Simulation summary

Q: What does DFT (r2SCAN) give for Nb2C [P-3m1]?
A: The electronic DOS in a window of about ±0.2 eV centered on the Fermi energy is 0.331 states/eV per atom and the average Fermi velocity is 3.376 10⁵ m/s.

Q: What does RPA@r²SCAN give for ZrHfSe4 [C2/m]?
A: The formation energy per atom is -1.5 eV per atom.

Task: estimate the BEEF-vdW result for Mg3ZnO4 [#44] (pressure: 12 GPa).
Answer: atomic volume 11 Å³/atom

Q: What does MACE-MPA-0 (machine-learned potential) give for Au2AgSn [#123]?
A: The Voigt–Reuss–Hill shear modulus is 12.56 GPa, the Hill Young's modulus EH is 35.86 GPa, the C11 is 85.14 GPa, the C12 is 78.57 GPa, the C13 is 77.43 GPa and the C33 is 128.5 GPa.